Simulation summary

Calculations on NbMo2WSe8 [No. 25] with PET-OMAD-S (machine-learned potential) (remark: doubtful: it includes the strain energy of another functional's geometry) yield a ΔE_mix vs. Pmm2 NbMo3Se8 and Pmm2 NbW3Se8 of -0.217 meV/atom.
Calculations on a neutral vacancy on the Pb sublattice in PbCdSSe [No. 160] (simulation box of 28 atoms) with r2SCAN+rVV10 yield a computed largest eigenvalue gap in the neighborhood of the Fermi level of 1.666 eV and a computed highest occupied to lowest unoccupied eigenvalue gap of 0.000 eV.
Calculations on TiGeSi2N4O2 [No. 1] with SevenNet-l3i5 (machine-learned potential) yield a G_Hill of 55.47 GPa, an E_Hill of 138.8 GPa, a highest Γ-point phonon frequency of the simulation cell of 941.6 1/cm, a ΔE_mix vs. P21 GeSiN2O and P21 TiSiN2O of 13.02 meV/atom, a νH of 0.252 and a longitudinal sound speed in the polycrystalline material of 7.230 km s⁻¹.
Calculations on ordered In0.5Ga0.5P0.25Sb0.75 [No. 38] with PBE+D3(BJ) (remark: doubtful: it includes the strain energy of another functional's geometry) yield a ΔE_mix vs. Amm2 Ga4PSb3 and Amm2 In4PSb3 of 14.04 meV/atom.
Calculations on a (001)-oriented slab of manganese diselenide (MnSe2) (thickness ≈ 9 Å) with r²SCAN (remark: not the ground state) yield a computed bandgap energy of 0.00 eV.
Calculations on a neutral S interstitial in Pt3S2Se4 [No. 12] (27-atom host supercell, chemical potentials taken from the elemental phases) with PBEsol yield a formation energy of 2.73 eV.
Calculations on Cu3TaSe3S [No. 160] with r²SCAN yield a volumetric mass density of 5.984 g/cm3, a mean nearest-neighbour (NN) spacing of 2.364 Å, an a of 7.889 Å, a length of lattice vector c of 9.894 Å, a mean Se–neighbor distance (4 nearest neighbors) of 2.456 Å and a mean S–neighbor distance (4 nearest neighbors) of 2.320 Å.
With PBEsol, we obtain for the (11-20) face of ScYAlN3 [No. 156] (7.9 Å thick film) an electron affinity (EA) of 2.54 eV.
With LDA, we obtain for cubic rubidium hexaiodostannate a highest Γ-point phonon frequency of the simulation cell of 173.9 1/cm.
Calculations on ordered Sb2Se0.5S0.5Te2 [No. 6] with HSE06 yield a computed bandgap energy of 0.26 eV.
With PBEsol, we obtain for substitutional Cd on the Cu site in stannite-type copper manganese tin sulfide (1 out of 8) an a of 5.467 Å, a length of lattice vector c of 10.76 Å, a mean dopant–neighbour distance over the 4 closest atoms of 2.502 Å and a volume change per atom of 2.658 %.
Calculations on substitutional Sn on the Si site (next to 4 Co, 2 Ni and 2 Si) in CoNiSi2 [No. 26] (1 out of 16) with PBEsol yield a ΔE_sub of 1.52 eV.
Calculations on the (001) surface of Ni3Sn2Sb2 [C2/m] (5.2 Å film) with PBE yield a DOS within ~0.2 eV of EF of 0.613 states/eV per atom.
Calculations on substitutional I on the Se site (site 3 of 3) in TeSe5 [No. 5] (1 out of 20) with PBE+D3(BJ) yield a computed largest eigenvalue gap in the neighborhood of the Fermi level of 0.234 eV and a computed highest occupied to lowest unoccupied eigenvalue gap of 0.000 eV.
Calculations on ordered Cs0.5Rb1.5Se3 [No. 8] with MACE-MPA-0 (machine-learned potential) (remark: doubtful: it relaxed to a cell whose proportions differ from the given one's by over 8%) yield a compression modulus of 13 GPa.
Calculations on substitutional Se on the Sb site (site 2 of 2) in ordered GaAs0.5Sb0.5 [No. 160] (1 out of 8) with r²SCAN yield a DOS within ~0.4 eV of EF of 0.100 states/eV per atom.
With PET-OMat-S (machine-learned potential), we obtain for Mg2AsI [No. 160] a volume per atom of 33.1 A^3/atom.
Calculations on substitutional Si on the Al site in AlBNP [No. 187] (11.1% Si doping) with r2SCAN+D3(BJ) yield an a of 3.136 Å, a length of lattice vector c of 6.650 Å, a mean dopant–neighbour distance over the 3 closest atoms of 1.701 Å and a volume change per atom of -3.617 %.
With PET-MAD-S 1.6 (machine-learned potential), we obtain for WTeMo2O12 [No. 75] a volume per atom of 13.2 A^3/atom.
Calculations on the (100) surface of TiO2(B) [C2/m] (17.5 Å film) with Buckingham (force field) (remark: doubtful: a label or description may not fit the structure that was computed) yield an E_surf of 1.79 J/m^2. Measurements on TiO2 (rutile, P42/mnm) find a mean surface energy of 2.2 J/m² (anhydrous surface).
Calculations on ordered In0.75Ga0.25S [No. 6] with GW (G0W0@PBE) yield a computed bandgap energy of 1.84 eV.
Calculations on substitutional Ga on the Nb site in NbSi3C4 [No. 156] (1 out of 4) with r²SCAN (remark: doubtful) yield a ΔE_sub of -0.12 eV.
Calculations on substitutional Ir in palladium (Pd) (1 out of 27) with LAK (remark: doubtful) yield a DOS within ~0.4 eV of EF of 1.470 states/eV per atom.
With r²SCAN, we obtain for HfZrO4 [Pmn21] an a of 3.233 Å, a b-axis length of 9.688 Å and a length of lattice vector c of 4.845 Å.